| crystal | symmetry | functional | Hill-averaged shear modulus GH [GPa] | E_Hill [GPa] | single-crystal elastic constant C11 [GPa] | single-crystal elastic constant C12 [GPa] | single-crystal elastic constant C44 [GPa] |
|---|---|---|---|---|---|---|---|
| cubic PbTi2SnO6 | Fm-3m | MACE-MPA-0 (machine-learned potential) | 86.18 | 223.4 | 295.8 | 126.5 | 87.22 |